gaseous RuF2Cl2, name: dichlorodifluororuthenium; G0W0@ωB97X-D3(BJ)//ωB97X-D3(BJ) (remark: not checked against measurements; a ground state's spin is unsure); ionisation energy of occupied level 19, counted from the highest, degenerate levels grouped: 15.8 eV; ionisation energy of occupied level 20, counted from the highest, degenerate levels grouped: 16.9 eV; ionisation energy of occupied level 21, counted from the highest, degenerate levels grouped: 17.0 eV; ionisation energy of occupied level 22, counted from the highest, degenerate levels grouped: 17.2 eV; ionisation energy of occupied level 23, counted from the highest, degenerate levels grouped: 17.6 eV; ionisation energy of occupied level 24, counted from the highest, degenerate levels grouped: 25.6 eV
gaseous Sb(SiMe3), name: (trimethylsilyl)antimony; G0W0@ωB97X-D3(BJ)//ωB97X-D3(BJ) (remark: not checked against measurements); ionisation energy of occupied level 1, counted from the highest, degenerate levels grouped: 8.2 eV; ionisation energy of occupied level 2, counted from the highest, degenerate levels grouped: 8.5 eV; ionisation energy of occupied level 3, counted from the highest, degenerate levels grouped: 9.1 eV; ionisation energy of occupied level 4, counted from the highest, degenerate levels grouped: 11.1 eV; ionisation energy of occupied level 5, counted from the highest, degenerate levels grouped: 13.8 eV; ionisation energy of occupied level 6, counted from the highest, degenerate levels grouped: 13.9 eV
sapphire (Al2O3), Mg_Al-Y_Al associate, charge +1, spin 1, about C1 symmetry, nucleus: O with 2 Al at 1.91 to 1.93 Å, 1 Mg at 2.00 Å, 1 Y at 2.12 Å and 1 O at 2.16 Å, 2.62 Å from the atom with the most spin; HSE06 hybrid DFT; a_iso(¹⁷O): -37.0 MHz; anisotropic ¹⁷O hyperfine coupling constant b (A∥ = a + 2b): -25.8 MHz; ¹⁷O quadrupolar coupling constant C_Q: -4.93 MHz; asymmetry parameter η: 0.72; net spin within the atom's Voronoi cell: 0.316 electrons; N_s↑ − N_s↓ in the atom's PAW sphere: 0.011 electrons
ScF3(100) at its fivefold site, ligand transfer F* + BBr3 → Br* + BFBr2, which hands Br to a top Sc atom (originally bonded to 5 F), 1.62 nm² cell; rev-vdW-DF2//r2SCAN+rVV10 (remark: r2SCAN+rVV10 missed its lab check on barriers; a higher saddle may lie on the way; a lower path may exist; the saddle covers only a later part of the step; the saddle covers only part of the step); backward barrier from the adsorbed product state: 0.81 eV
Ga-Zn-O in the amorphous phase (Ga:Zn at. ratio 1:1), Zn atom (bonded to 4 O at 1.94 to 2.11 Å), defect-free, melt-quenched sample 3; r2SCAN with semicore states (remark: such values missed their lab check; a learned potential made the glass; the sign means little, as η is near 1); ⁶⁷Zn quadrupolar coupling constant C_Q: -29.9 MHz
reaction SiN(CH3)2* + H* → HN(CH3)2* + Si* on Ni/Si-terminated NiSi(010) (axes b < a < c); rev-vdW-DF2 (remark: this method missed its lab check; the saddle is only one stage's, and another may be higher; DFT didn't follow the whole path); activation energy relative to the separately adsorbed reactants: 1.65 eV
zinc-blende GaAs, O_As-Sn_Ga associate, charge 0, atom: O with 3 Ga at 2.00 Å, part of the defect; r2SCAN meta-GGA; net Bader charge on O in the ground state: -1.18 e
Al3Zr (I4/mmm), free-standing 0.96 nm diameter [110] nanowire, D023 structure, 24 atoms per repeat, as Al18Zr6; PBEsol on rescaled r2SCAN geometries (remark: not checked against measurements); excess energy with respect to bulk at 0 K: 0.808 eV per atom; (E − E_bulk)/A at 0 K (A the nominal surface area): 1.82 J/m2
heterostructure of Al2O3 on 4H-SiC with (0001) substrate orientation, O vacancy (charge -2; 1.8 Å into the amorphous Al2O3 from the interface at the C face (000-1) of 4H-SiC; nearest its centre are Al at 1.2 Å, Al at 1.8 Å and Al at 2.0 Å) in a stack; PBEsol on HSE06 geometries (remark: atoms' shifts narrowly missed their lab check; one small model of the interface); initial-state contribution to the defect-induced O 1s binding-energy shift of an atom 2.7 Å from the defect's center: -0.71 eV; initial-state contribution to the defect-induced C 1s binding-energy shift of an atom 2.9 Å from the defect's center: -0.88 eV; initial-state contribution to the defect-induced Al 2p binding-energy shift of an atom 2.9 Å from the defect's center: -0.62 eV; initial-state contribution to the defect-induced O 1s binding-energy shift of an atom 3.0 Å from the defect's center: -1.13 eV; initial-state contribution to the defect-induced Al 2p binding-energy shift of an atom 3.0 Å from the defect's center: -0.78 eV; initial-state contribution to the defect-induced O 1s binding-energy shift of an atom 3.2 Å from the defect's center: -1.20 eV
amorphous indium gallium zinc oxide with an atomic ratio of In:Ga:Zn = 5:1:3, O atom (of a hydroxyl; neighbours In at 2.24 Å (which has 5 O), In at 2.25 Å (6 O), In at 2.26 Å (5 O); H at 1.023 Å; 1.02 Å from the defect) at an O vacancy holding two H (charge +2; as one H on metal and a hydroxyl; the missing O was bonded to 2 In and 2 Zn; nearest metals In at 1.9 Å, Zn at 2.1 Å, Zn at 2.2 Å, In at 2.6 Å and Zn at 3.7 Å); LAK ΔSCF on r2SCAN geometries (remark: a learned potential made the glass; without the cell's charged background, about 0.2 eV higher per unit of positive charge); oxygen 1s core-level binding energy minus its mean value in the film without defects: 1.24 eV
gas-phase abstraction from RhH(CO)4 by atomic oxygen to form Rh(CO)4 and OH; CCSD(T)//ωB97X-D3(BJ) (remark: the same calculation in ωB97M-V missed its lab check on activation energies; a lower saddle may exist; its basis overbinds saddles with such heavy atoms, so the barrier is probably too low); enthalpy barrier at 298 K with respect to the free reactants on the triplet potential energy surface: -0.9 kJ mol⁻¹
Pt adatom on Ta(100); transition-state theory on r2SCAN+rVV10 (remark: this method missed its lab check on barriers); rate constant k_hop(25 °C) per path, easiest direction: 5e-13 s⁻¹; rate constant k_hop(100 °C) per path, easiest direction: 4.4e-08 s⁻¹; rate constant k_hop(250 °C) per path, easiest direction: 0.019 s⁻¹; rate constant k_hop(400 °C) per path, easiest direction: 25 s⁻¹
gas-phase dissociative ionization e⁻ + CoMe(CO)3 → CoMe(CO)2 + CO⁺ + 2 e⁻; CCSD(T)//ωB97X-D3(BJ) (remark: not checked against measurements; some of this molecule's thresholds have a large triples correction; a ground state's spin is unsure); thermodynamic threshold (T = 0 K): 15.62 eV
hydroxylated (001) face of monoclinic-phase ZrO2 bearing 7.5 bridging OH groups per square nanometer, Hf atom (in C8H26HfN4; bonded to 4 N, and to 2 O of the surface) of reacted Hf(NMe2)4 (turned into C8H26HfN4 (with H2 from the slab, on O)), at a coverage of 0.93/nm²; r2SCAN ΔSCF on r2SCAN+rVV10 geometries (remark: its lab check passed, but had no case like this; its calibration, in a metal, may not carry over; other products may be lower; less sure for a transition metal in a compound); Hf 4f7/2 BE (vs. E_vac of the adsorbate-free surface, one-point calibration to experiment): 20.86 eV
ZnInGaO4 (R3m, rhombohedral), Si_In center, modeled as ordered, q = +1 defects at 1E20/cm³, no phonon scattering by electrons or holes; PBEsol (partly with r2SCAN force constants) + T-matrix and Boltzmann transport (remark: the same calculation in r2SCAN missed its lab check on dopants that give free carriers; the real, disordered material conducts heat much less well); mean phonon-defect scattering rate at 3 THz (mass perturbation only): 11 ns⁻¹
4-cation-layer free-standing (110) slab of α-PbO2-structured SnO2 (Pbcn), HF adsorbed on both surfaces at 2 per 39 Å² each, indexed to lattice parameters 4.7, 5.7 and 5.2 Å; r2SCAN on r2SCAN+rVV10 geometries (remark: not checked against measurements; sensitive to the arrangement of H); vacuum-level difference ΔE_vac between the two sides (absolute value): 0.00 eV
neutral aqueous hydrolysis of Y(OH)F(H2O)–OY(OH)2(H2O) (a cluster mimicking Y2O3) at the Y–O bond, pure-water hydrolysis, 3 explicit water molecules added; PBE0-D3(BJ)/SMD//B3LYP-D4 (remark: this method missed its lab check; the metal has fewer neighbors than in many solids, so may react far more easily than its film; the metal may hold too few waters; ωB97M-V's barriers on metals are below measured ones; forms with a further bridge, which can be much lower, were left out); Δ‡G at 25 °C (greatest increase from the reactants or any preceding local minimum): 33.5 kJ mol⁻¹; log10 of the Eyring rate constant per bond (s⁻¹) in pure water at 25 °C: 6.9
α-cristobalite SiO2(101) slab bearing 4.9 single silanols (≡Si-OH) per square nanometer of surface, band of the antisymmetric deformation of CH3 bonded to O (6 modes per cell) at the reacting site before the step O-Hf(OMe)3* + H2S → O-Hf(OMe)2(SH)* + MeOH (earlier: Hf(OMe)4 monomer binds at O-H and loses OMe as MeOH), 1.6 nm² supercell; DFT (PBEsol) (remark: such values missed their lab check in r2SCAN+rVV10); intensity-weighted centroid of the harmonic frequencies: 1423 cm^-1
A-type La2O3, Al_La-Zr_La associate, charge 0, spin 1/2, about Cs symmetry, nucleus: La with 7 O at 2.39 to 2.74 Å, 3.54 Å from the atom with the most spin, mean of 2 alike; r2SCAN on HSE06 geometries (remark: this charge is never the stable one); net spin within the atom's Voronoi cell: 0.047 electrons
c-CH2CH2CH2CH2CH2CH2CH2CH2/Ir(100); RPBE//rev-vdW-DF2 (remark: the same calculation in rev-vdW-DF2 missed its lab check); adsorption energy E_ads (negative = bound): 0.43 eV; energy of formation from CH4(g) and H2(g): 7.23 eV
solid Sc(thd)3, molecular crystal, space group C2/c, 4 formula units per primitive cell, an ordered model of a disordered crystal; PBE0-D4//rev-vdW-DF2 (remark: the same calculation in rev-vdW-DF2 missed its lab check on differences between like compounds); static sublimation energy without vibrational contributions: 132.1 kJ mol⁻¹; enthalpy of sublimation at 298 K: 129.5 kJ mol⁻¹; change in D4 dispersion energy on sublimation (static, gas minus crystal): 159.6 kJ mol⁻¹
rutile TiO2 (P4_2/mnm, tetragonal), Os_Ti center, charge -1, spin 1/2, about C2h symmetry, nucleus: O with 3 Ti at 1.92 to 2.03 Å, 4.09 Å from the atom with the most spin, mean of 4 alike; r2SCAN on HSE06 geometries (remark: the sign means little, as η is near 1); ¹⁷O quadrupolar coupling constant C_Q: 1.35 MHz
hydroxylated monoclinic HfO2(-111), with 2.3 terminal OH and 2.3 bridging OH per nm², band of the skeletal bend at Mo bonded to five F and two O (mixed with the skeletal bend at Hf bonded to F and six O; the lower in wavenumber of 2 such; one mode per cell) at the reacting site after the step O-H* + MoF6 → O-MoF5* + HF, 1.3 nm² cell; DFT (PBEsol) (remark: such values missed their lab check in r2SCAN+rVV10; other bonds also changed, which the equation doesn't show; the product may have lower forms; less sure, as it couples to atoms that were held); vibrational frequency in the harmonic approximation: 310 cm^-1
gas-phase dissociation LaCl2(NEt2) → LaCl2 + NEt2; CCSD(T)//ωB97X-D3(BJ) (remark: not checked against measurements); bond cleavage energy at 0 K: 3.84 eV